crystal, case, method, remark, result
polar Pca2_1 Hf₀.₅Zr₀.₅O₂(001) slab between the (110) faces of two tungsten electrodes shorted together, "8 cation planes thick, ordered alloy, bcc W strained to fit the film, abrupt single-domain model, polarization counted from cubic fluorite, with 1/2 O added and 1/2 H added for each outermost cation at its top interface, at the bottom electrode", RPBE on r2SCAN+rVV10 geometries, the same calculation in r2SCAN+rVV10 missed its lab check; includes any change in the interface's bonding, Φ_n(P away from electrode) − Φ_n(P toward electrode) -0.31 eV
monolayer h-BN, "reaction Hf(NMe2)4 → Hf(NMe2)3* + NMe2* (dissociative adsorption), 1.35 nm² cell", r2SCAN+rVV10, not checked against measurements, "ΔE_ads of the pre-reaction complex (negative when bound) -0.66 eV; reaction energy (from the separated reactants to the product, at the best site found) 0.91 eV"
regular O site near the interface of a-Al₂O₃ deposited on bixbyite In₂O₃(001), "5.2 Å into the amorphous Al2O3 from interface 1, total charge +1, reaction: among the atoms of O-H, a step that breaks Al-O, Al-O and O-H and forms In-O, Al-O, Al-O, Al-O and O-H", r2SCAN meta-GGA, one path at one site in one model; not checked against measurements, reaction energy -0.50 eV
second transition state in the aqueous cleavage of the Ga-O bond of [Ga(OH)3-OSi(OH)3]⁻ (a cluster model of a silicate of Ga) by F⁻, "3 further explicit waters, etchant at 1 mol/L, a path on which the metal first binds the new group; at this point: Ga-O breaks", B3LYP-D4/C-PCM, continuum solvation is poor at so high a charge, Ga-O bond distance (bond to the leaving group) 2.794 Å; magnitude of the imaginary frequency ν‡ 80 cm^-1